DFT results

Calculations on a (010) slab of RuNiCu (No. 44) (d_slab = 3.6 Å) with LDA yield a magnetic moment of 0.3 μB per atom.
With PBEsol, we obtain for a (100) slab of FeAsO4 (No. 31) (d_slab = 5.8 Å) (remark: not the ground state) a magnetic moment of 0.8 μB per atom.
With HSE06, we obtain for a (001) slab of Ti4MnSe8 (No. 216) (d_slab = 5.2 Å) a magnetic moment of 0.5 μB per atom.
Calculations on a (10-10) slab of CoAgAl2 (No. 164) (d_slab = 9.8 Å) with GAM yield a magnetic moment of 0.3 μB per atom.
With LDA, we obtain for CsMoO3 (No. 11) a magnetic moment of 0.2 μB per atom.
Calculations on a (100) slab of FeIr2Pt (thickness ~8 Å, Co replacing the outermost Fe atoms) with HSE06 yield a magnetic moment of 1.0 μB per atom.
With HSE06, we obtain for the (100) surface of MnCo5Zn2 (I4/mmm) (6.0 Å film) a magnetic moment of 1.6 μB per atom.
Calculations on a (001) slab of V4CuTe8 (No. 216) (d_slab = 16.1 Å) with HSE06 (remark: doubtful: the cells may be in different spin or electronic states, so their differences needn't come from the stated change) yield a magnetic moment of 0.5 μB per atom.
With r2SCAN, we obtain for the (100) surface of YMnNiGe2 (I-4m2) (6.0 Å film) a magnetic moment of 0.9 μB per atom.
With HISS, we obtain for a (001) slab of GdS2 (No. 14) (d_slab = 3.9 Å) a magnetic moment of 2.3 μB per atom.
Calculations on DyCuSb2 (No. 129) with MS-B86bl yield a magnetic moment of 1.2 μB per atom.
With TASK, we obtain for Sc4HfZr3Ir4Co4 (P-43m) a magnetic moment of 0.3 μB per atom.
With v2-sregTM, we obtain for a (001) slab of NpB12 (No. 225) (d_slab = 3.7 Å) a magnetic moment of 0.3 μB per atom.
Calculations on TbPtSb (No. 216) with PBEsol yield a magnetic moment of 2.0 μB per atom.
Calculations on a (100) slab of MgZn3O4 (thickness ~11 Å, Cu replacing the outermost Zn atoms) with HSE12 yield a magnetic moment of 0.1 μB per atom.
With r2SCAN, we obtain for Sr2FeMoO6 (No. 87) a magnetic moment of 0.4 μB per atom. Measurements on Sr2FeMoO6 (I4/m) find a saturation moment per atom of 0.3 μB (magnetization).
With PBEsol, we obtain for a (101) slab of Ti5Ga3 (No. 140) (d_slab = 4.4 Å) a magnetic moment of 0.0 μB per atom.
With r2SCAN, we obtain for CrCo5Ga4 (P4/mmm) a magnetic moment of 0.4 μB per atom.
With LDA, we obtain for a (110) slab of Mn2FeGa (No. 225) (d_slab = 6.1 Å) a magnetic moment of 2.1 μB per atom.
With HSE06, we obtain for the (101) surface of Fe8N (I4/mmm) (8.3 Å film) a magnetic moment of 2.6 μB per atom.
Calculations on Co3Pd (No. 139) with r2SCAN+rVV10 yield a magnetic moment of 1.5 μB per atom.
With PBEsol, we obtain for a (100) slab of Tl2MnSiSe4 (No. 121) (d_slab = 7.9 Å) (remark: not the ground state) a magnetic moment of 0.6 μB per atom.
Calculations on the (110) surface of Rh5CoAl4 (P4/mmm) (4.2 Å film) with N12 yield a magnetic moment of 0.2 μB per atom.
Calculations on CoIn2Cu2 (No. 69) with PBEsol yield a magnetic moment of 0.3 μB per atom.